Simulation summary

We ran r²SCAN on the Rh–ZnTe(110) interface and found that its interface energy is 0.923 J/m².
When Pnnm Zr2Se(010) on I41/amd YVO4(100) is calculated with r2SCAN+rVV10, the shortest distance across is 2.05 Å and the interface dipole is -0.623 eV.
When P4/mmm TaRu(110) on P6/mmm TiB2(0001), fit 4 is calculated with r2SCAN+rVV10, the work of separation is 5.68 J/m², the shortest distance across is 2.18 Å and the contact potential is -1.58 eV.
We ran r2SCAN+rVV10 with HSE06 band edges on P63/mmc K3P(10-10) on P42/mnm SnO2(101), fit 2 and found that its valence offset (film less substrate) is 2.94 eV and its conduction offset (film less substrate) is 0.963 eV.